1. OH-terminated amorphous Al2O3 (7.2 OH nm⁻²), reaction WCl5 → WCl4* + Cl*, 1.11 nm² cell: r²SCAN+rVV10 (remark: an unconfirmed saddle; one patch of a glass that a learned potential made; other bonds change too; the slab has a lower form) Bader charge of the reacting Al atom at the transition state 2.58 e, Bader charge of the reacting O atom at the transition state -1.12 e, Bader charge of the reacting W atom at the transition state 2.40 e, Bader charge of the reacting Cl atom at the transition state -0.82 e
2. SiO2(101) surface (α-cristobalite) bearing 4.9 OH/nm² as single silanols, reaction O-AlMe(OiPr)* + NH3 → O-Al(NH2)(OiPr)* + CH4 (co-reactant's ligand exchange; following O-H* + AlMe2(OiPr) → O-AlMe(OiPr)* + CH4; the grafted Al is bonded to one O and one OH of the surface), 1.63 nm² cell: r²SCAN+rVV10 Bader charge of the reacting Al atom at the transition state 2.56 e, Bader charge of the reacting C atom at the transition state -0.62 e, Bader charge of the reacting N atom at the transition state -1.42 e, Bader charge of the reacting H atom at the transition state 0.35 e
3. α-AlF3(01-12), 5c site, ligand transfer F* + HCOOH → HCOO* + HF, which hands HCOO to a top Al atom (originally bonded to 5 F), 1.92 nm² cell: r²SCAN+rVV10 Bader charge of the reacting Al atom at the transition state 2.65 e, Bader charge of the reacting F atom at the transition state -0.79 e, Bader charge of the reacting H atom at the transition state 0.73 e